First-principles data

formula & symmetry & case & method & remark & effective mass of electrons [m_e] \\
\hline
orthorhombic Ba$_2$ScNbO$_6$ (barium scandium niobium oxide) & Pmm2 & - & DFT (PBEsol) & doubtful & 0.91 \\
tetragonal Ba$_3$In$_2$O$_6$ (barium indium oxide) & I4/mmm & - & AM05 & - & 0.30 \\
KLaHf2O6 & Amm2 & - & rVV10+U & doubtful & 1.30 \\
monoclinic Ge$_3$Si$_3$N$_8$ & Pm & +1% uniaxial strain along [001], other dimensions held & DFT (PBEsol) & - & 0.37 \\
monoclinic In$_4$Ga$_3$AlN$_8$ (indium gallium aluminum nitride) & Pm & - & DFT (PBE) & - & 0.08 \\
rhombohedral ScInAl$_2$O$_6$ (scandium indium aluminum oxide) & R3 & - & RPBE & - & 0.40 \\
In2GaScN4 & Pm & on the lattice of In2GaAlN4 & DFT-LDA & - & 0.20 \\
tetragonal Hf$_2$Zr$_3$O$_{10}$ (hafnium zirconium oxide) & I4/mmm & +2% biaxial strain in the (001) plane & DFT (r2SCAN) & - & 0.81 \\